First-principles data

Crystal	Case	Functional	Remark	Result
magnesium–potassium neutral-atom pair in isolation	lowest electronic state found, relative to the separate atoms	scalar-relativistic LDA	not checked against measurements	interaction energy (0.125 Å apart) 11397.5 eV; interaction energy (0.15 Å apart) 8328.3 eV; interaction energy (0.2 Å apart) 4817.3 eV; interaction energy (0.25 Å apart) 3022.5 eV; interaction energy (0.3 Å apart) 2036.5 eV; interaction energy (0.35 Å apart) 1460.5 eV
helium–rhenium neutral-atom pair in isolation	lowest electronic state found, relative to the separate atoms	scalar-relativistic CCSD(T)	not checked against measurements; less sure, as one determinant describes the pair poorly	interaction energy (0.1 Å apart) 9244.3 eV
oxygen–calcium neutral-atom pair in isolation	lowest electronic state found, relative to the separate atoms	scalar-relativistic LDA	not checked against measurements	interaction energy (0.8 Å apart) 69.26 eV; interaction energy (0.9 Å apart) 37.84 eV; interaction energy (1 Å apart) 20.44 eV; interaction energy (1.1 Å apart) 10.44 eV; interaction energy (1.2 Å apart) 4.218 eV; interaction energy (1.3 Å apart) 0.035 eV
potassium–gold neutral-atom pair in isolation	lowest electronic state found, relative to the separate atoms	scalar-relativistic ωB97M-V	not checked against measurements	interaction energy (0.3 Å apart) 8622.6 eV; interaction energy (0.35 Å apart) 5799.7 eV; interaction energy (0.4 Å apart) 4009.8 eV; interaction energy (0.45 Å apart) 2836.5 eV; interaction energy (0.5 Å apart) 2058.3 eV; interaction energy (0.6 Å apart) 1158.0 eV
iridium–mercury neutral-atom pair in isolation	lowest electronic state found, relative to the separate atoms	scalar-relativistic Hartree-Fock	not checked against measurements; lacks spin-orbit coupling, which matters here	interaction energy (1.2 Å apart) 146.8 eV; interaction energy (1.3 Å apart) 97.26 eV; interaction energy (1.4 Å apart) 65.45 eV; interaction energy (1.5 Å apart) 44.30 eV; interaction energy (1.6 Å apart) 30.12 eV; interaction energy (1.8 Å apart) 13.78 eV
phosphorus–tungsten neutral-atom pair in isolation	lowest electronic state found, relative to the separate atoms	scalar-relativistic r2SCAN	not checked against measurements; lacks spin-orbit coupling, which matters here	interaction energy (1.5 Å apart) 9.688 eV; interaction energy (1.6 Å apart) 4.021 eV; interaction energy (1.8 Å apart) -1.918 eV; interaction energy (2 Å apart) -3.845 eV
krypton–tellurium neutral-atom pair in isolation	lowest electronic state found, relative to the separate atoms	scalar-relativistic LDA	not checked against measurements	interaction energy (3.5 Å apart) -0.089 eV; interaction energy (3.75 Å apart) -0.078 eV
titanium–rubidium neutral-atom pair in isolation	lowest electronic state found, relative to the separate atoms	scalar-relativistic PBE0	not checked against measurements	interaction energy (0.6 Å apart) 811.8 eV; interaction energy (0.7 Å apart) 501.5 eV; interaction energy (0.8 Å apart) 317.2 eV; interaction energy (0.9 Å apart) 202.0 eV; interaction energy (1 Å apart) 131.8 eV; interaction energy (1.1 Å apart) 87.81 eV
an isolated pair of neutral In and Xe atoms	lowest electronic state found, relative to the separate atoms	scalar-relativistic r2SCAN	not checked against measurements	interaction energy (1.4 Å apart) 62.65 eV; interaction energy (1.5 Å apart) 44.09 eV; interaction energy (1.6 Å apart) 31.33 eV; interaction energy (1.8 Å apart) 16.05 eV; interaction energy (2 Å apart) 8.295 eV; interaction energy (2.2 Å apart) 4.290 eV
an isolated pair of neutral Na and Mg atoms	lowest electronic state found, relative to the separate atoms	scalar-relativistic PBE0	not checked against measurements	interaction energy (2.4 Å apart) 0.589 eV; interaction energy (2.6 Å apart) 0.210 eV; interaction energy (2.8 Å apart) -0.013 eV; interaction energy (3 Å apart) -0.131 eV
an isolated pair of neutral Na and Cl atoms	lowest electronic state found, relative to the separate atoms	scalar-relativistic MP2	not checked against measurements	interaction energy (0.4 Å apart) 907.2 eV; interaction energy (0.45 Å apart) 694.9 eV; interaction energy (0.5 Å apart) 522.7 eV; interaction energy (0.6 Å apart) 291.7 eV; interaction energy (0.7 Å apart) 170.3 eV; interaction energy (0.8 Å apart) 105.0 eV
an isolated pair of neutral Na and Pb atoms	lowest electronic state found, relative to the separate atoms	scalar-relativistic Hartree-Fock	not checked against measurements; lacks spin-orbit coupling, which matters here	interaction energy (0.9 Å apart) 190.0 eV; interaction energy (1 Å apart) 123.1 eV; interaction energy (1.1 Å apart) 79.50 eV; interaction energy (1.2 Å apart) 52.09 eV; interaction energy (1.3 Å apart) 34.79 eV; interaction energy (1.4 Å apart) 23.71 eV
an isolated pair of neutral Na and Rh atoms	lowest electronic state found, relative to the separate atoms	scalar-relativistic CCSD(T)	not checked against measurements	interaction energy (2.2 Å apart) -0.737 eV; interaction energy (2.4 Å apart) -1.199 eV
arsenic–indium neutral-atom pair in isolation	lowest electronic state found, relative to the separate atoms	scalar-relativistic Hartree-Fock	not checked against measurements	interaction energy (0.3 Å apart) 9821.5 eV; interaction energy (0.35 Å apart) 6615.4 eV; interaction energy (0.4 Å apart) 4680.4 eV; interaction energy (0.45 Å apart) 3314.3 eV; interaction energy (0.5 Å apart) 2365.3 eV; interaction energy (0.6 Å apart) 1307.5 eV
calcium–copper neutral-atom pair in isolation	lowest electronic state found, relative to the separate atoms	scalar-relativistic PBE0	not checked against measurements	interaction energy (1.1 Å apart) 46.39 eV; interaction energy (1.2 Å apart) 29.49 eV; interaction energy (1.3 Å apart) 18.80 eV; interaction energy (1.4 Å apart) 12.11 eV; interaction energy (1.5 Å apart) 7.865 eV; interaction energy (1.6 Å apart) 5.050 eV
iron–bromine neutral-atom pair in isolation	lowest electronic state found, relative to the separate atoms	scalar-relativistic r2SCAN	not checked against measurements	interaction energy (2 Å apart) -2.978 eV
copper–niobium neutral-atom pair in isolation	lowest electronic state found, relative to the separate atoms	scalar-relativistic ωB97M-V	not checked against measurements	interaction energy (1.3 Å apart) 27.83 eV; interaction energy (1.4 Å apart) 17.22 eV; interaction energy (1.5 Å apart) 10.56 eV; interaction energy (1.6 Å apart) 6.317 eV; interaction energy (1.8 Å apart) 1.754 eV; interaction energy (2 Å apart) -0.346 eV
an isolated pair of neutral Si and Mn atoms	lowest electronic state found, relative to the separate atoms	scalar-relativistic r2SCAN	not checked against measurements	interaction energy (1.6 Å apart) 2.417 eV; interaction energy (1.8 Å apart) -0.655 eV; interaction energy (2 Å apart) -1.979 eV
sulfur–bromine neutral-atom pair in isolation	lowest electronic state found, relative to the separate atoms	scalar-relativistic Hartree-Fock	not checked against measurements	interaction energy (0.2 Å apart) 10472.2 eV; interaction energy (0.25 Å apart) 6445.3 eV; interaction energy (0.3 Å apart) 4182.2 eV; interaction energy (0.35 Å apart) 2859.9 eV; interaction energy (0.4 Å apart) 2051.0 eV; interaction energy (0.45 Å apart) 1521.8 eV
potassium–ruthenium neutral-atom pair in isolation	lowest electronic state found, relative to the separate atoms	scalar-relativistic MP2	not checked against measurements	interaction energy (0.7 Å apart) 515.9 eV; interaction energy (0.8 Å apart) 305.1 eV; interaction energy (0.9 Å apart) 182.8 eV; interaction energy (1 Å apart) 112.8 eV; interaction energy (1.1 Å apart) 71.40 eV; interaction energy (1.2 Å apart) 45.75 eV
an isolated pair of neutral Ba and Au atoms	lowest electronic state found, relative to the separate atoms	scalar-relativistic r2SCAN	not checked against measurements	interaction energy (0.4 Å apart) 9198.5 eV; interaction energy (0.45 Å apart) 6440.5 eV; interaction energy (0.5 Å apart) 4664.1 eV; interaction energy (0.6 Å apart) 2593.5 eV; interaction energy (0.7 Å apart) 1495.9 eV; interaction energy (0.8 Å apart) 905.4 eV
an isolated pair of neutral Ni and Sr atoms	lowest electronic state found, relative to the separate atoms	scalar-relativistic PBE0	not checked against measurements	interaction energy (1.2 Å apart) 38.92 eV; interaction energy (1.3 Å apart) 23.46 eV; interaction energy (1.4 Å apart) 13.81 eV; interaction energy (1.5 Å apart) 7.857 eV; interaction energy (1.6 Å apart) 4.237 eV; interaction energy (1.8 Å apart) 0.799 eV
beryllium–cadmium neutral-atom pair in isolation	lowest electronic state found, relative to the separate atoms	scalar-relativistic LDA	not checked against measurements	interaction energy (2.6 Å apart) -0.330 eV
neon–titanium neutral-atom pair in isolation	lowest electronic state found, relative to the separate atoms	scalar-relativistic r2SCAN	not checked against measurements; r2SCAN's free Ti atom has a configuration that isn't the lowest in CCSD(T)	interaction energy (1.3 Å apart) 13.01 eV; interaction energy (1.4 Å apart) 8.433 eV; interaction energy (1.5 Å apart) 5.382 eV; interaction energy (1.6 Å apart) 3.484 eV; interaction energy (1.8 Å apart) 1.487 eV; interaction energy (2 Å apart) 0.624 eV